Calculated properties

topaz (Al$_{2}$SiO$_{4}$F$_{2}$) by r2SCAN meta-GGA -> electronic permittivity 2.58, ionic permittivity 3.92, refractive index 1.61, birefringence 0.010, reflectance below the gap 0.054, electronic polarisability 7.08 Å³ per formula unit [measured: refractive index 1.61 (topaz, single crystal, at 589 nm), size of the birefringence 0.008 (topaz, at 589 nm)]